Nb5GaSn2 (I4/mcm, no. 140), 119Sn Mössbauer effect
functional: DFT-r2SCAN
Sn isomer shift relative to CaSnO3 or SnO2: 1.55 mm/s
quadrupole splitting ΔEQ of Sn: -0.87 mm/s
principal EFG component Vzz at the Sn site: 10.5 ×10²¹ V/m²
electric field gradient asymmetry η at the tin nucleus: 0.09

Ti2NiGe2 (C2/m, no. 12)
functional: DFT-r2SCAN
spontaneous magnetization: 0.022 T
spin polarization at the Fermi level: 17 %

Zn2P3Cl (C2/c, no. 15)
functional: r2SCAN shifted to the HSE06 gap
refractive index n (λ → ∞): 2.74
optical dielectric constant: 7.49
refractive index at a wavelength of 589 nm: 2.96
Δn(λ → ∞): 0.166
optical anisotropy Δn (589 nm): 0.248
direct optical absorption onset E_onset at 1 μm⁻¹: 3.00 eV

BaNiAl4 (Pmma)
functional: DFT-r2SCAN
mean atoms-in-molecules (AIM) charge on Ba: 1.12 e
mean atoms-in-molecules (AIM) charge on Ni: -3.92 e
mean atoms-in-molecules (AIM) charge on Al: 0.70 e

UAm2N4 (Pbam, no. 55)
functional: DFT-r2SCAN
spontaneous magnetization: 1.35 T
spin polarization at the Fermi level: 100 %

C8H9N3O2 (P-1, no. 2)
functional: r2SCAN+rVV10
calculated band gap: 3.49 eV

Y2ZnSe4 (Fd-3m)
functional: r2SCAN+rVV10
conduction-band effective mass: 0.22 m_e

Sc6BiP2Se3 (C2/m)
functional: DFT-r2SCAN
ε2 at 3 eV excluding the intraband (Drude) term: 8.1
ε2 at 5 eV excluding the intraband (Drude) term: 9.3

ScNbSb (Pnma, no. 62)
functional: DFT-r2SCAN
Sc 3d orbital occupancy per atom: 1.9
Sc 3d-band center vs. EF (occupied states): -1.64 eV
Nb 4d orbital occupancy per atom: 4.5
Nb 4d-band center vs. EF (occupied states): -1.78 eV
Sb 5s orbital occupancy per atom: 1.4
Sb 5s-band center vs. EF (occupied states): -10.23 eV

RaEuSi4N7 (P6_3mc, no. 186)
functional: DFT-r2SCAN
mean Bader basin volume V_Bader of Ra: 24.4 Å3
mean Bader basin volume V_Bader of Eu: 14.7 Å3
mean Bader basin volume V_Bader of Si: 3.6 Å3
mean Bader basin volume V_Bader of N: 15.6 Å3

Cu4AuZn8 (I4/mmm)
functional: DFT-r2SCAN
elastic tensor component C11: 213 GPa
elastic tensor component C12: 63.5 GPa
elastic tensor component C13: 67.1 GPa
elastic tensor component C33: 182 GPa
elastic tensor component C44: 49.5 GPa
elastic tensor component C66: 34.0 GPa

Ba2ErInS5 (Cmc2_1, no. 36)
functional: r2SCAN+rVV10 shifted to the HSE06 gap
refractive index along the a axis at 589 nm: 2.45
refractive index nb at 589 nm: 2.40
refractive index nc at 589 nm: 2.44

SrMg2In4 (I4/mmm, no. 139)
functional: DFT-r2SCAN
resistivity–mean free path product along the worst axis: 14.9 ×10⁻¹⁶ Ω m²

Mg2Au4AlSn (R-3m, no. 166)
functional: DFT-r2SCAN
ε2 at 0.5 eV excluding the intraband (Drude) term: 104
ε2 at 0.75 eV excluding the intraband (Drude) term: 76
ε2 at 1 eV excluding the intraband (Drude) term: 50
ε2 at 1.25 eV excluding the intraband (Drude) term: 55
ε2 at 1.5 eV excluding the intraband (Drude) term: 43
ε2 at 2 eV excluding the intraband (Drude) term: 21

SrAu (P2_1/m, no. 11)
functional: DFT-r2SCAN
bare intraband plasma frequency ħω_p: 2.92 eV
smallest principal value of unscreened ħω_p: 2.34 eV
lowest plasmon excitation energy: 7.54 eV
LSPR quality factor −ε′/ε″ (λ = 633 nm): 0.88
solar absorptivity of the opaque material: 41 %
luminous transmittance T_lum for a 10 nm thin film: 58 %

La2Ag5Al5 (Pmmm, no. 47)
functional: DFT-r2SCAN
resistivity–mean free path product along the worst axis: 19.7 ×10⁻¹⁶ Ω m²

Pb4MgTi2WO12 (I4/mmm, no. 139)
functional: r2SCAN + spin-orbit coupling
r2SCAN band gap with spin-orbit coupling: 2.18 eV

Li3Sm2TmSe6 (C2/m)
functional: DFT-r2SCAN
remark: 4f levels left out
energy above the convex hull: 3 meV atom⁻¹
volumetric mass density: 5.65 g/cm^3

SrZrNi2As2 (P63/mmc)
functional: DFT-r2SCAN
interband ε2 averaged over 800–2500 nm: 17

Ir4ZnB3 (Pmmm, no. 47)
functional: DFT-r2SCAN
ε2 at 0.5 eV excluding the intraband (Drude) term: 40
ε2 at 0.75 eV excluding the intraband (Drude) term: 20
ε2 at 1 eV excluding the intraband (Drude) term: 17
ε2 at 1.25 eV excluding the intraband (Drude) term: 16
ε2 at 1.5 eV excluding the intraband (Drude) term: 14
ε2 at 2 eV excluding the intraband (Drude) term: 13

La2Pt4AgSb3 (P-4m2, no. 115)
functional: DFT-r2SCAN
bare intraband plasma frequency ħω_p: 3.59 eV
smallest principal value of unscreened ħω_p: 2.21 eV
lowest plasmon excitation energy: 12.24 eV
solar absorptivity of the opaque material: 49 %
luminous transmittance T_lum for a 10 nm thin film: 29 %
width of the photon-energy range with hyperbolic dispersion: 0.00 eV

(HCl)2(Cl2) (Cm, no. 8)
functional: r2SCAN+rVV10
energy above the convex hull: 29 meV atom⁻¹
E_coh: 2.11 eV atom⁻¹
volumetric mass density: 1.85 g/cm^3

TiPdB (Cmcm, no. 63)
functional: DFT-r2SCAN
ε2 at 0.5 eV excluding the intraband (Drude) term: 32
ε2 at 0.75 eV excluding the intraband (Drude) term: 21
ε2 at 1 eV excluding the intraband (Drude) term: 24
ε2 at 1.25 eV excluding the intraband (Drude) term: 22
ε2 at 1.5 eV excluding the intraband (Drude) term: 23
ε2 at 2 eV excluding the intraband (Drude) term: 20

TlSbO4 (Cmmm, no. 65)
functional: DFT-r2SCAN
energy above the convex hull: 58 meV atom⁻¹
E_coh: 3.85 eV atom⁻¹
volumetric mass density: 8.17 g/cm^3
SOC-corrected formation energy: -1.163 eV atom⁻¹

LaNiRhAs2 (P4/nmm, no. 129)
functional: DFT-r2SCAN
La 5d orbital occupancy per atom: 2.2
La 4f orbital occupancy per atom: 0.2
La 4f-band center vs. EF (occupied states): -2.18 eV
Ni 3d orbital occupancy per atom: 8.8
Ni 3d-band center vs. EF (occupied states): -2.43 eV
Rh 4d orbital occupancy per atom: 8.3

RuRhZnSn (F-43m)
functional: DFT-r2SCAN
remark: metallic, and in good metals electrons carry most of the heat
bulk-to-shear modulus ratio: 2.13
longitudinal wave speed cL: 5.48 km/s
transverse sound velocity: 2.94 km/s
average acoustic velocity: 3.29 km/s
TD: 398 K
minimum lattice contribution to the thermal conductivity: 1.0 W/(m·K)

SmPdTl (P-62m)
functional: DFT-r2SCAN
resistivity–mean free path product along the worst axis: 30.7 ×10⁻¹⁶ Ω m²

Mn2RhIr6 (C2/m, no. 12)
functional: DFT-r2SCAN
Mn 3d partial density of states at the Fermi level per eV per Mn atom: 0.50
Rh 4d partial density of states at the Fermi level per eV per Rh atom: 1.02
Ir 5d partial density of states at the Fermi level per eV per Ir atom: 0.89

Sc2InAl2 (Cmmm, no. 65)
functional: DFT-r2SCAN
ε2 at 0.5 eV excluding the intraband (Drude) term: 39
ε2 at 0.75 eV excluding the intraband (Drude) term: 25
ε2 at 1 eV excluding the intraband (Drude) term: 23
ε2 at 1.25 eV excluding the intraband (Drude) term: 24
ε2 at 1.5 eV excluding the intraband (Drude) term: 24
ε2 at 2 eV excluding the intraband (Drude) term: 21

AgGe2TeSe2 (Cmc2_1, no. 36)
functional: DFT-HSE06
calculated band gap: 0.00 eV

Sr3Pd4Ga4 (I-43m)
functional: DFT-r2SCAN
formation energy: -0.73 eV atom⁻¹

La8FeIn2 (C2/m, no. 12)
functional: DFT-r2SCAN
La–Fe nearest-neighbor distance: 2.59 angstrom
smallest lanthanum–lanthanum separation d_min: 3.06 angstrom
La–In nearest-neighbor distance: 3.41 angstrom